Computed values

r²SCAN gives Np(PO$_{4}$)F (P2$_{1}$/c, No. 14) (remark: without LO-TO splitting) a highest Γ-point phonon frequency of 1171 1/cm.